Calculated properties

Calculations on SiC: 4H-SiC with 1 O added, and 2 C and 1 Si removed, in charge state +2, structure 9eb06c with DFT (r2SCAN) yield an energy referenced to the starting point of -3.25 eV. With PBEsol, we obtain for WS2: monolayer WS2 with 3 S removed, structure 858de2 an energy referenced to the starting point of -0.15 eV. With PBEsol, we obtain for Si: the Si(001) surface with 1 N, 1 O and 1 Si added, structure 14edc8 an energy referenced to the starting point of 0.13 eV. With PBEsol, we obtain for GaN: GaN with 1 Mg, 2 O and 1 H added, and 1 N removed, in charge state −2, structure df9ec6 an energy referenced to the starting point of -1.14 eV. Calculations on HfO2: the (−111) surface of monoclinic HfO2 with 3 F and 3 H added, structure 9e646b with PBEsol yield an energy referenced to the starting point of -0.64 eV. With PBEsol, we obtain for SiO2: α-quartz with 1 O and 1 P added, and 1 Si removed, in charge state +1, structure 3d19b7 an energy referenced to the starting point of -2.35 eV. Calculations on MgO defect configuration 446801 (atoms added: 1 B, 1 O and 2 H, atoms removed: 2 Mg, charge: −1) with PBEsol yield an energy referenced to the starting point of -1.22 eV. With DFT (r2SCAN), we obtain for Ge: germanium with 1 F and 1 Ge added, in charge state +1, structure e71005 an energy referenced to the starting point of -1.44 eV. With PBEsol, we obtain for Al2O3: α-Al2O3 with 1 F and 2 O added, in charge state −1, structure 1a4657 an energy referenced to the starting point of -0.52 eV. With DFT (r2SCAN), we obtain for ZrO2: monoclinic ZrO2 with 1 C and 2 Y added, and 2 Zr removed, structure d07d5f an energy referenced to the starting point of -1.00 eV. Calculations on InSe: monolayer InSe with 1 Au and 2 O added, and 1 Se removed, structure 2388cd with DFT (r2SCAN) yield an energy referenced to the starting point of -2.95 eV. With PBEsol, we obtain for Ru: the Ru(0001) surface with 2 Cl and 1 Cu added, and 1 Ru removed, structure 28303e an energy referenced to the starting point of -0.32 eV.